Crystal & Space group & Case & Functional & Result \\
\hline
In2Al5P7 & R3m & on the lattice of Ga2Al5P7 & HSE06 & mean distance to the nearest neighbour 2.334 Å; mean distance from the In site to its 4 nearest neighbours 2.449 Å \\
orthorhombic ZrVW intermetallic & Imma, No. 74 & uniaxial [001] strain of +2.4%, laterally clamped & r²SCAN & mean distance to the nearest neighbour 2.804 Å; shortest distance from V to its first shell of neighbours 2.663 Å; longest distance from V to its first shell of neighbours 2.676 Å \\
rhombohedral calcium lanthanum titanium oxide CaLa2TiO6 & R-3, No. 148 & fixed CaLa2ZrO6 cell & HSE06 & mean distance to the nearest neighbour 2.126 Å; mean distance from the Ti site to its 6 nearest neighbours 2.008 Å \\
tetragonal ZrSeS & P-4m2, No. 115 & uniaxial [100] strain of +1%, laterally clamped & r²SCAN & mean distance to the nearest neighbour 2.604 Å; shortest distance from Zr to its first shell of neighbours 2.550 Å; longest distance from Zr to its first shell of neighbours 2.728 Å \\
tetragonal gold aluminum indium selenide AuAl3In2Se8 & P-4, No. 81 & fixed AgAl3In2Se8 cell & HSE06 & mean distance to the nearest neighbour 2.430 Å; mean distance from the Au site to its 4 nearest neighbours 2.635 Å \\
orthorhombic InAgTeS & I212121, No. 24 & uniaxial [100] strain of +2%, laterally clamped & r²SCAN & mean distance to the nearest neighbour 2.617 Å; shortest distance from Te to its first shell of neighbours 2.790 Å; longest distance from Te to its first shell of neighbours 2.818 Å \\
cubic Mo4CoRh intermetallic & F-43m, No. 216 & fixed Cr4CoRh cell & r²SCAN & mean distance to the nearest neighbour 2.442 Å; mean distance from the Mo site to its 6 nearest neighbours 2.314 Å \\
monoclinic ordered WGe0.5Sn1.5 & Cm, No. 8 & strained +2.25% in shear between [010] and [001] & r²SCAN & mean distance to the nearest neighbour 2.771 Å; shortest distance from Ge to its first shell of neighbours 2.704 Å; longest distance from Ge to its first shell of neighbours 3.016 Å \\
ZrS2I2 & P-1 & +1.5% biaxial strain in the (001) plane, other dimensions held & HSE06+D3 & mean distance to the nearest neighbour 2.519 Å; shortest distance from Zr to its first shell of neighbours 2.583 Å; longest distance from Zr to its first shell of neighbours 3.395 Å \\
Na2AlGaSSe3 & P1 & on the lattice of Cu2AlGaSSe3 & HSE06 & mean distance to the nearest neighbour 2.358 Å; mean distance from the Na site to its 4 nearest neighbours 2.698 Å \\
In4GaAs3Bi2 & Imm2 & on the lattice of In4GaAs3Sb2 & r²SCAN & mean distance to the nearest neighbour 2.757 Å; mean distance from the Bi site to its 6 nearest neighbours 3.072 Å \\
Ni3GeSi2 & Pmm2 & +6.75% shear strain between [001] and [100] & r²SCAN & mean distance to the nearest neighbour 2.324 Å; shortest distance from Ni to its first shell of neighbours 2.287 Å; longest distance from Ni to its first shell of neighbours 2.792 Å \\
monoclinic ordered Zr0.5Hf0.5SeTe & P2/m, No. 10 & uniaxial [100] strain of +3%, laterally clamped & r2SCAN+rVV10 & mean distance to the nearest neighbour 2.747 Å; shortest distance from Zr to its first shell of neighbours 2.703 Å; longest distance from Zr to its first shell of neighbours 2.904 Å \\
orthorhombic zinc metasilicate & Pnma, No. 62 & fixed ZnGeO3 cell & r²SCAN & mean distance to the nearest neighbour 1.893 Å; mean distance from the Si site to its 6 nearest neighbours 1.872 Å \\
cubic Mo3Ag intermetallic & Pm-3n, No. 223 & fixed Mo3Ir cell & r²SCAN & mean distance to the nearest neighbour 2.561 Å; mean distance from the Ag site to its 12 nearest neighbours 2.781 Å \\
monoclinic Co4Cu5Ni intermetallic & P2/m, No. 10 & fixed Co4Pt5Ni cell & PBEsol & mean distance to the nearest neighbour 2.504 Å; mean distance from the Cu site to its 12 nearest neighbours 2.637 Å \\
rhombohedral Al5N2P2Sb & R3m, No. 160 & fixed Ga5N2P2Sb cell & r²SCAN & mean distance to the nearest neighbour 2.140 Å; mean distance from the Al site to its first shell of neighbours 2.190 Å \\
Bi2Se2Te & R3m & +3% biaxial strain in the (0001) plane, other dimensions held & HSE06+D3 & mean distance to the nearest neighbour 2.992 Å; shortest distance from Se to its first shell of neighbours 2.890 Å; longest distance from Se to its first shell of neighbours 3.125 Å \\
rhombohedral NiCu4Al2 intermetallic & R-3m, No. 166 & uniaxial [11-20] strain of +2.4%, laterally clamped & r²SCAN & mean distance to the nearest neighbour 2.501 Å; shortest distance from Al to its first shell of neighbours 2.471 Å; longest distance from Al to its first shell of neighbours 2.712 Å \\
orthorhombic scandium digermanide & Cmcm, No. 63 & -2.4% biaxial strain parallel to (001), zero out-of-plane strain & r²SCAN & mean distance to the nearest neighbour 2.652 Å; shortest distance from Sc to its first shell of neighbours 2.754 Å; longest distance from Sc to its first shell of neighbours 3.006 Å \\
Ag3TlZrS4 & P-43m & on the lattice of Ag3TlTiS4 & HSE06 & mean distance to the nearest neighbour 2.528 Å; mean distance from the Zr site to its 4 nearest neighbours 2.395 Å \\
tetragonal ordered Fe2CoSi0.5Ge0.5 & P-4m2, No. 115 & strained +6.75% in shear between [001] and [100] & r²SCAN & mean distance to the nearest neighbour 2.351 Å; shortest distance from Fe to its first shell of neighbours 2.344 Å; longest distance from Fe to its first shell of neighbours 2.876 Å \\
rhombohedral mercury strontium arsenide Hg4SrAs2 & R-3m, No. 166 & uniaxial [11-20] strain of -2.4%, laterally clamped & r²SCAN & mean distance to the nearest neighbour 2.913 Å; shortest distance from As to its first shell of neighbours 2.835 Å; longest distance from As to its first shell of neighbours 3.603 Å \\
triclinic C8H9N3O2Se2 & P-1, No. 2 & fixed C8H9N3O2S2 cell & r2SCAN+D3(BJ) & mean distance to the nearest neighbour 1.248 Å; mean distance from the Se site to its first shell of neighbours 1.791 Å \\